First-principles data

crystal & space group & theory & average volume per atom [Å3/atom] \\
\hline
La4GeN3 & P21/m & DFT-r2SCAN & 21.2 \\
Ge₆Pd₂₀Sc₃ & No. 225 & DFT-r2SCAN & 15.9 \\